Compound  Space group  Method  Remark  Excess enthalpy over a mechanical mixture of R-3m LaTeF and R-3m YTeF [meV per atom]
monoclinic YLa3Te4F4  P2/m, monoclinic  DFT (LDA)  doubtful: it includes the strain energy of another functional's geometry  47.79